Computed values

1. reaction of [Ge(C2H3O2)(OH)4]⁻ with C2H4O2 in water to give [Ge(C2H3O2)2(OH)3]⁻ and H2O, ligand, in any protonation state: acetate: r2SCAN-D4/SMD//B3LYP-D4 with no outer waters (remark: not checked against measurements, and ωB97M-V/SMD's mean absolute error on binding constants is 9.3 log units) decimal logarithm of the equilibrium constant K at 25 °C -0.4
2. reaction of [Ge(OH)5]⁻ with C6H6O in water to give [Ge(C6H5O)(OH)4]⁻ and H2O, ligand, in any protonation state: phenolate: ωB97M-V/C-PCM//B3LYP-D4 with no outer waters (remark: not checked against measurements, and ωB97M-V/SMD's mean absolute error on binding constants is 9.3 log units) decimal logarithm of the equilibrium constant K at 25 °C 0.8
3. reaction of [TaO(C2H4NO2)(OH)3]⁻ with C2H5NO2 in water to give [TaO(C2H4NO2)2(OH)2]⁻ and H2O, ligand, in any protonation state: glycinate: r2SCAN-D4/SMD//B3LYP-D4 with no outer waters (remark: not checked against measurements, and ωB97M-V/SMD's mean absolute error on binding constants is 9.3 log units) decimal logarithm of the equilibrium constant K at 25 °C -1.3
4. formation of [Hf(C4H6NO4)(OH)3(H2O)2] and H2O from [Hf(OH)4(H2O)2] and C4H7NO4 in aqueous solution, ligand, in any protonation state: L-aspartate: ωB97M-V/SMD//B3LYP-D4 with no outer waters (remark: not checked against measurements, and ωB97M-V/SMD's mean absolute error on binding constants is 9.3 log units) decimal logarithm of the equilibrium constant K at 25 °C 8.6, Δ_rG° at 25 °C -49.1 kJ mol⁻¹
5. the aqueous equilibrium [Hf(OH)6]²⁻ + C4H6O5 ⇌ [Hf(C4H3O5)(OH)3]²⁻ + 3 H2O, ligand, in any protonation state: L-malate: PBE0-D3(BJ)/SMD//B3LYP-D4 with 12 explicit outer waters (remark: not checked against measurements, and ωB97M-V/SMD's mean absolute error on binding constants is 2.5 log units; a structure keeps a stray imaginary mode) decimal logarithm of the equilibrium constant K at 25 °C 15.4
6. [Zr(H3SiO4)(OH)(H2O)6]²⁺ + H4SiO4 ⇌ [Zr(H3SiO4)2(H2O)6]²⁺ + H2O in water, ligand, in any protonation state: silicate: r2SCAN-D4/SMD//B3LYP-D4 with no outer waters (remark: not checked against measurements, and ωB97M-V/SMD's mean absolute error on binding constants is 9.3 log units) decimal logarithm of the equilibrium constant K at 25 °C 3.0
7. reaction of [MoO2(C2O4)(OH)(H2O)]⁻ with C2H2O4 in water to give [MoO2(C2H2O4)(C2O4)(OH)]⁻ and H2O, ligand, in any protonation state: oxalate: r2SCAN-D4/SMD//B3LYP-D4 with 12 explicit outer waters (remark: not checked against measurements, and ωB97M-V/SMD's mean absolute error on binding constants is 2.5 log units) decimal logarithm of the equilibrium constant K at 25 °C -3.2
8. reaction [Hf(OH)4(H2O)2] + C4H6O5 ⇌ [Hf(C4H3O5)(OH)(H2O)3] + 2 H2O in aqueous solution, ligand, in any protonation state: L-malate: ωB97M-V/C-PCM//B3LYP-D4 with no outer waters (remark: not checked against measurements, and ωB97M-V/SMD's mean absolute error on binding constants is 9.3 log units) decimal logarithm of the equilibrium constant K at 25 °C 7.1
9. the aqueous equilibrium [B(C2H3O2)(OH)2] + C2H4O2 ⇌ [B(C2H3O2)2(OH)(H2O)], ligand, in any protonation state: acetate: PBE0-D3(BJ)/SMD//B3LYP-D4 with 12 explicit outer waters (remark: not checked against measurements, and ωB97M-V/SMD's mean absolute error on binding constants is 2.5 log units) decimal logarithm of the equilibrium constant K at 25 °C 0.5
10. reaction [Zr(OH)4(H2O)2] + C4H4O4 ⇌ [Zr(C4H2O4)(OH)2(H2O)2] + 2 H2O in aqueous solution, ligand, in any protonation state: maleate: ωB97M-V/SMD//B3LYP-D4 with 12 explicit outer waters (remark: not checked against measurements, and ωB97M-V/SMD's mean absolute error on binding constants is 2.5 log units) decimal logarithm of the equilibrium constant K at 25 °C 8.2, Δ_rG° at 25 °C -46.9 kJ mol⁻¹
11. formation of [Hf(C6H5O)(OH)3(H2O)2] and H2O from [Hf(OH)4(H2O)2] and C6H6O in aqueous solution, ligand, in any protonation state: phenolate: r2SCAN-D4/SMD//B3LYP-D4 with no outer waters (remark: not checked against measurements, and ωB97M-V/SMD's mean absolute error on binding constants is 9.3 log units) decimal logarithm of the equilibrium constant K at 25 °C 1.1
12. [Ge(H2SiO4)(OH)4]²⁻(aq) + H4SiO4(aq) ⇌ [Ge(H3SiO4)2(OH)4]²⁻(aq), ligand, in any protonation state: silicate: ωB97M-V/SMD//B3LYP-D4 with 12 explicit outer waters (remark: not checked against measurements, and ωB97M-V/SMD's mean absolute error on binding constants is 2.5 log units) decimal logarithm of the equilibrium constant K at 25 °C 2.5, Δ_rG° at 25 °C -14.0 kJ mol⁻¹
13. reaction [MoO(OH)3(H2O)] + C6H8O7 ⇌ [MoO(C6H5O7)(H2O)2] + 2 H2O in aqueous solution, ligand, in any protonation state: citrate: ωB97M-V/C-PCM//B3LYP-D4 with no outer waters (remark: not checked against measurements, and ωB97M-V/SMD's mean absolute error on binding constants is 9.3 log units) decimal logarithm of the equilibrium constant K at 25 °C 4.1
14. the aqueous equilibrium [TeO(OH)2(H2O)] + C2H2O4 ⇌ [Te(C2HO4)(OH)3] + H2O, ligand, in any protonation state: oxalate: DLPNO-CCSD(T)/CBS//B3LYP-D4 plus ωB97M-V/SMD solvation with no outer waters (remark: not checked against measurements, and ωB97M-V/SMD's mean absolute error on binding constants is 9.3 log units) decimal logarithm of the equilibrium constant K at 25 °C 3.9
15. the aqueous equilibrium [Ta(C2O4)(OH)4]⁻ + C2H2O4 ⇌ [Ta(C2O4)2(OH)2(H2O)]⁻ + H2O, ligand, in any protonation state: oxalate: PBE0-D3(BJ)/SMD//B3LYP-D4 with no outer waters (remark: not checked against measurements, and ωB97M-V/SMD's mean absolute error on binding constants is 9.3 log units) decimal logarithm of the equilibrium constant K at 25 °C 5.5
16. the aqueous equilibrium [TaO(OH)4(H2O)]⁻ + C6H6O3 ⇌ [TaO(C6H5O3)(OH)3]⁻ + 2 H2O, ligand, in any protonation state: maltolate: ωB97M-V/SMD//B3LYP-D4 with 12 explicit outer waters plus a DLPNO-CCSD(T) correction found without them (remark: not checked against measurements, and ωB97M-V/SMD's mean absolute error on binding constants is 2.5 log units) decimal logarithm of the equilibrium constant K at 25 °C 8.9
17. [TiO(H2O)5]²⁺ + C9H7NO ⇌ [TiO(C9H7NO)(H2O)4]²⁺ + H2O in water, ligand, in any protonation state: 8-hydroxyquinolinate: PBE0-D3(BJ)/SMD//B3LYP-D4 with no outer waters (remark: not checked against measurements, and ωB97M-V/SMD's mean absolute error on binding constants is 9.3 log units) decimal logarithm of the equilibrium constant K at 25 °C 5.5
18. reaction of [Ti(C5H7O2)(OH)(H2O)3]²⁺ with C5H8O2 in water to give [Ti(C5H7O2)2(H2O)2]²⁺ and 2 H2O, ligand, in any protonation state: acetylacetonate: PBE0-D3(BJ)/SMD//B3LYP-D4 with 12 explicit outer waters (remark: not checked against measurements, and ωB97M-V/SMD's mean absolute error on binding constants is 2.5 log units) decimal logarithm of the equilibrium constant K at 25 °C 3.1
19. reaction [Zr(OH)4(H2O)2] + C6H15NO3 ⇌ [Zr(C6H12NO3)(OH)(H2O)] + 4 H2O in aqueous solution, ligand, in any protonation state: triethanolamine: r2SCAN-D4/SMD//B3LYP-D4 with no outer waters (remark: not checked against measurements, and ωB97M-V/SMD's mean absolute error on binding constants is 9.3 log units) decimal logarithm of the equilibrium constant K at 25 °C 7.2